First-principles data

| compound | space group | case | functional | remark | result |
|---|---|---|---|---|---|
| PtCu3 | No. 221 | Li replacing Pt, 1-in-8 replacement | DFT-LDA | - | near-Fermi-level density of states (DOS, window half-width ≈ 0.4 eV) 0.387 states/eV per atom |
| Sc4CN | No. 12 | - | DFT-LDA | - | near-Fermi-level density of states (DOS, window half-width ≈ 0.4 eV) 0.743 states/eV per atom |
| Ru3CuAl4 | No. 123 | Zn replacing Al, 25% Zn-doped | rMS-RPBEl | - | near-Fermi-level density of states (DOS, window half-width ≈ 0.4 eV) 0.594 states/eV per atom |
| Ca4LaY3Ir4Zn4 | No. 5 | - | HSE06 hybrid DFT | - | near-Fermi-level density of states (DOS, window half-width ≈ 0.4 eV) 0.511 states/eV per atom; formation energy referenced to the Amm2 phases of CaLaIrZn and CaYIrZn 1.196 meV atom⁻¹ |
| Pd5Ag7Sn3Sb | No. 6 | Pb replacing Ag (site 6 of 7), 1-in-14 replacement | r2SCAN+SOC | - | near-Fermi-level density of states (DOS, window half-width ≈ 0.4 eV) 0.355 states/eV per atom |
| Sr3Ti2AlO9 | No. 164 | neutral Ti monovacancy, 45 atoms/cell | r2SCAN meta-GGA | - | near-Fermi-level density of states (DOS, window half-width ≈ 0.4 eV) 0.648 states/eV per atom |
| CoAsS | Pmn21 | neutral S interstitial, 24-atom cell | r2SCAN meta-GGA | - | near-Fermi-level density of states (DOS, window half-width ≈ 0.4 eV) 0.324 states/eV per atom; electron spin polarization in an energy window around EF 8.95 %; net spin magnetisation per cell 1.593 μB; max. atomic spin moment ms 0.864 μB |
| Sr4CrMoO8 | No. 65 | - | r2SCAN meta-GGA | - | near-Fermi-level density of states (DOS, window half-width ≈ 0.4 eV) 0.191 states/eV per atom; electron spin polarization in an energy window around EF 50.01 %; max. atomic spin moment ms 2.365 μB |
| Y3NiGa3Si2 | No. 157 | neutral Y monovacancy, 27 atoms/cell | HSE06 hybrid DFT | - | near-Fermi-level density of states (DOS, window half-width ≈ 0.4 eV) 0.329 states/eV per atom |
| ScPd5Te | P4/mmm | Cl substituting for Te, 1 in 4 | r2SCAN-L | - | near-Fermi-level density of states (DOS, window half-width ≈ 0.4 eV) 0.396 states/eV per atom |
| Co2ZnGe | No. 123 | - | AM05 | - | near-Fermi-level density of states (DOS, window half-width ≈ 0.4 eV) 0.608 states/eV per atom |
| Y4Au5In | No. 123 | neutral Y-on-Au antisite (next to 6 Au and 8 Y), 40 atoms/cell | SCAN+rVV10 | doubtful: the average over energy may be far from the value at the Fermi level itself, and can even change the other way | near-Fermi-level density of states (DOS, window half-width ≈ 0.4 eV) 0.571 states/eV per atom |
| FeNi7 | I4/mmm | neutral Fe vacancy, 32-atom cell | r2SCAN meta-GGA | - | near-Fermi-level density of states (DOS, window half-width ≈ 0.4 eV) 0.900 states/eV per atom; electron spin polarization in an energy window around EF -69.16 %; net spin magnetisation per cell 29.25 μB; max. atomic spin moment ms 3.187 μB |
| Rh5Co8Ni3 | No. 156 | Pt replacing Co (site 1 of 8), 4.17% Pt-doped | GGA-PBEsol | - | near-Fermi-level density of states (DOS, window half-width ≈ 0.4 eV) 1.187 states/eV per atom; electron spin polarization in an energy window around EF -27.60 %; net spin magnetisation per cell 49.84 μB; max. atomic spin moment ms 1.849 μB |
| TaCo4Cu | F-43m | - | r2SCAN-L | - | near-Fermi-level density of states (DOS, window half-width ≈ 0.4 eV) 1.110 states/eV per atom; electron spin polarization in an energy window around EF -47.48 %; max. atomic spin moment ms 1.168 μB |
| La2Rh4InSn3 | No. 115 | neutral In-on-Sn antisite (5-fold site), 30 atoms/cell | HSE12 | - | near-Fermi-level density of states (DOS, window half-width ≈ 0.4 eV) 0.479 states/eV per atom |